{"formula": "amorphous HfO2 with 6.7 OH per nm²", "case": "reaction O-H* + Hf(MeCp)2Me(OMe) → O-Hf(MeCp)2Me* + MeOH (Hf(MeCp)2Me(OMe) = methoxo(methyl)bis(methylcyclopentadienyl)hafnium) at a full inhibitor layer of ethanol (bound by EtOH + OH* → C2H5O* + H2O; 5.9 per nm²), 1.19 nm² cell", "xc": "r2SCAN+rVV10", "remark": "not checked against measurements; a surface atom is drawn up, over an unknown barrier; an unconfirmed saddle; one patch of a glass that a learned potential made", "transition-state energy (relative to the separated reactants) [eV]": 2.05, "activation barrier (from the adsorbed state) [eV]": 2.89, "shift of the transition-state energy by the inhibitor (inhibited less uninhibited surface, each at its best site) [eV]": 2.76}
{"formula": "amorphous SiO2 with 4.1 OH per nm²", "case": "reaction [C7H5O2]* + Ru(EtCp)2 → EtCp* + [C7H5O2]Ru(EtCp) (Ru(EtCp)2 = bis(ethylcyclopentadienyl)ruthenium) at a full inhibitor layer of benzoic acid (bound by PhCOOH + OH* → C7H5O2* + H2O; 3.4 per nm²), 1.45 nm² cell", "xc": "r2SCAN+rVV10", "remark": "not checked against measurements; from a constrained structure, not a true saddle; one patch of a glass that a learned potential made; the slab has a lower form", "transition-state energy (relative to the separated reactants) [eV]": 4.58, "activation barrier (from the adsorbed state) [eV]": 5.40}
{"formula": "bare Cu(111) surface", "case": "pentakis(dimethylamido)tantalum adsorbed on a full inhibitor layer of aniline (bound by aniline → C6H6N* + ½ H2; 5.4 per nm²), less one molecule per cell,, 1.48 nm² cell, gas at 10 Pa", "xc": "transition-state theory on rev-vdW-DF2//r2SCAN+rVV10", "remark": "not checked against measurements; with estimated vibrations", "log10 of the equilibrium fractional coverage by the intact molecule, ignoring reactions (250 °C)": -11.1}
{"formula": "bare W(110)", "case": "reaction Hf(NMe2)4 → C8H23HfN4* + H* (by C-H scission; Hf(NMe2)4 = tetrakis(dimethylamido)hafnium) at a full inhibitor layer of aniline (bound by aniline → C6H6N* + ½ H2; 2.7 per nm²), 1.48 nm² cell", "xc": "optB88-vdW//r2SCAN+rVV10", "remark": "not checked against measurements; the inhibitors move aside, over an unknown barrier", "reaction energy (from the separated reactants to the adsorbed products) [eV]": -0.64}